First-principles data

| crystal | symmetry | theory | calculated excess of the least direct gap over the band gap by G0W0 with spin-orbit coupling [eV] |
|---|---|---|---|
| Lu₄Hf₃O₁₂ | P-1 | G0W0 from r²SCAN (with r²SCAN's spin-orbit coupling added) | 0.03 |
| chalcopyrite lithium indium telluride | I-42d | G0W0 from r²SCAN (with r²SCAN's spin-orbit coupling added) | 0.00 |
| Ba4Zr3O10 | I4/mmm | G0W0 from r²SCAN (with r²SCAN's spin-orbit coupling added) | 0.21 |
| AgZn₂InS₄ | I-42m | G0W0 from r²SCAN (with r²SCAN's spin-orbit coupling added) | 0.00 |